C6H8N2NiO4S (space group Cmcm); r²SCAN+rVV10; electron effective mass along the c axis 12 m_0
BiPd₆Ce (space group P4/mmm, tetragonal); r2SCAN; N(E_F) with SOC 0.61 per eV per atom
Ca3LaSi8 (space group P-4m2); r2SCAN; avg. Bader charge (Ca) 1.37 e; avg. Bader charge (La) 1.42 e; avg. Bader charge (Si) -0.69 e
Cu₂LaGeN (space group Cmcm, orthorhombic); r2SCAN; avg. Bader charge (La) 1.75 e; avg. Bader charge (Cu) 0.13 e; avg. Bader charge (Ge) -0.45 e; avg. Bader charge (N) -1.56 e
CoSrN (space group P4₂/mmc, tetragonal); r2SCAN; CIE L* 72; a* (CIELAB colour) -5; CIELAB b* 4; chroma in the CIE L*a*b* colour space 6
VTl₄Br₇ (space group C2/m, monoclinic); HSE06; max. abs. magnetic moment per V atom (within atomic spheres) 1.85 Bohr magnetons
Mg₃Dy (space group Fm-3m, cubic); r2SCAN; reflectance at a wavelength of 450 nm 49 %; reflectance at a wavelength of 550 nm 62 %; reflectance at a wavelength of 633 nm 55 %; reflectance at a wavelength of 650 nm 55 %
AuKCl₂ (space group R-3m, rhombohedral); r²SCAN+rVV10; effective mass of conduction electrons within the a–b plane 1.1 m_0; electron effective mass along the c axis 0.39 m_0
BiZnMg₆ (space group Amm2, orthorhombic); r2SCAN; energy width ΔE of the hyperbolic window 0.00 eV; average interband ε₂ between 800 and 2500 nm 78
CuAu-ordered copper indium disulfide (space group P-4m2, tetragonal); HSE06; computed E_g^dir 1.12 eV; computed E_g (with SOC) 1.09 eV; vs experiment: CuInS2 (I-42d): band gap 1.53 eV (bulk); CuInS2 (phase not stated): band gap 1.45 eV (photocathode material)
Pd₅Rh₄Si₄ (space group I4/m, tetragonal); r2SCAN; energy width ΔE of the hyperbolic window 0.00 eV; average interband ε₂ between 800 and 2500 nm 45
Al₄Zn₃Sr₂Si (space group P-4m2, tetragonal); r2SCAN; resistivity–mean free path product along the worst axis 33.0 ×10⁻¹⁶ Ω m²
Co₃ZrB₂ (space group P6/mmm, hexagonal); r2SCAN; ω_p 4.59 eV; √⟨v_F²⟩ 3.93 ×10⁵ m/s; electrical resistivity times electron MFP 10.5 ×10⁻¹⁶ Ω m²; lowest plasma frequency ω_p 2.96 eV; largest principal value of ω_p 6.75 eV; ρλ along the most favorable axis 5.01 ×10⁻¹⁶ Ω m²
Zn₃PdSr₂ (space group Pmm2, orthorhombic); r2SCAN; Pd 4d electron count per atom (filled states) 9.7; centre of gravity of the occupied Pd 4d states with respect to the Fermi energy -2.91 eV; Zn 3d electron count per atom (filled states) 10; centre of gravity of the occupied Zn 3d states with respect to the Fermi energy -7.45 eV
Y₃TiO₈H₃ (space group P2₁/m, monoclinic); HSE06; computed bandgap energy 5.79 eV
Ag3AsS3 (space group C2/c); r2SCAN; ΔE(VB1–VB2) 0.00 eV
RhTiHf₂ (space group P4/mmm, tetragonal); r2SCAN; unscreened Drude plasma energy 3.53 eV; lowest bare plasma energy over all polarisations 3.13 eV; lowest plasmon frequency 12.37 eV; −ε_1/ε_2 at 633 nm 0.17; solar absorptance of an opaque sample 43 %; daylight transmittance of a 10 nm film 23 %
SnZnV₄C₂ (space group P-6m2, hexagonal); r2SCAN; ω_p 2.25 eV; √⟨v_F²⟩ 2.49 ×10⁵ m/s; electrical resistivity times electron MFP 26.6 ×10⁻¹⁶ Ω m²; lowest plasma frequency ω_p 0.89 eV; largest principal value of ω_p 2.68 eV; ρλ along the most favorable axis 19.1 ×10⁻¹⁶ Ω m²
Ca12Co7FeO24 (space group P2); r²SCAN+U; electron effective mass along a 15 m_0
Bi₄B₄O₁₄ (space group P-1, triclinic); r²SCAN shifted to the HSE06 gap; long-wavelength refractive index 2.05; clamped-ion dielectric permittivity ε(∞) 4.20; n(589 nm) 2.14; birefringence Δn at long wavelengths 0.173; 589 nm birefringence 0.259; E_onset (direct absorption, α = 1/μm) 1.86 eV
Ga₂PtMg₃Y₃ (space group P-62m, hexagonal); r2SCAN; atomic volume 22.1 A^3/atom
Ga₂BaSe₄ (space group I422, tetragonal); r²SCAN+rVV10; E_hull 8 meV atom⁻¹; E_coh 3.99 eV atom⁻¹; D_calc 4.93 g/cm^3; vs experiment: Ga2BaSe4 (SrAl2Se4 type, Cccm): density 4.78 g/cm³ (directly measured density)
BaNaAs₂ (space group Pnma, orthorhombic); r²SCAN+rVV10; wavelength of the reflectance dip 620 nm; reflectance at the dip 24 %
Cu₂AgF₆ (space group P2₁/c, monoclinic); r2SCAN; bulk elastic modulus 68 GPa
Mg2NiRh2PdZn2 (space group P-4m2); r2SCAN; unsigned quadrupole coupling constant (QCC) of Ni 1.14 MHz; highest nuclear quadrupole resonance frequency of nickel 0.568 MHz; V_zz at the Pd nucleus 0.66 ×10²¹ V/m²; η_Q(Pd) 0.00; unsigned quadrupole coupling constant (QCC) of Pd 10.5 MHz; highest nuclear quadrupole resonance frequency of palladium 3.14 MHz
SrCrP2O7 (space group P21/c); r²SCAN+U; modulus of elasticity in shear 37.3 GPa; modulus of elasticity in tension 94.6 GPa; Poisson ratio 0.27; D_calc 3.68 g/cm^3; bulk modulus of elasticity 66.7 GPa; universal anisotropy factor A_U 0.85
K10PbHf3Mo12O48 (space group R-3); r2SCAN; Hf 5d electron count per atom (filled states) 1.6; centre of gravity of the occupied Hf 5d states with respect to the top of the valence band -4.10 eV; Mo 4d electron count per atom (filled states) 3.4; centre of gravity of the occupied Mo 4d states with respect to the top of the valence band -4.26 eV; O 2p electron count per atom (filled states) 4.8; centre of gravity of the occupied O 2p states with respect to the top of the valence band -2.63 eV
K4AgBr6 (space group P4/mnc); r²SCAN+rVV10; avg. Bader charge (K) 0.84 e; avg. Bader charge (Ag) 0.61 e; avg. Bader charge (Br) -0.66 e
Ru₂Sc₃ (space group I4/mmm, tetragonal); r2SCAN; heat of formation -0.56 eV atom⁻¹
BaVSi2O7 (space group Cmcm); r²SCAN+U; spacing between the uppermost valence band and the next one of like spin 0.00 eV
AmNaFr₂Br₆ (space group Fm-3m, cubic); HSE06; computed E_g^dir 2.61 eV
NpHgTl₂Br₈ (space group P2/m, monoclinic); r²SCAN+U; Tl 6s electron count per atom (filled states) 2.0; centre of gravity of the occupied Tl 6s states with respect to the top of the valence band -3.45 eV; Tl 6p electron count per atom (filled states) 0.7; Hg 5d electron count per atom (filled states) 9.9; centre of gravity of the occupied Hg 5d states with respect to the top of the valence band -5.90 eV; Np 6d electron count per atom (filled states) 2.2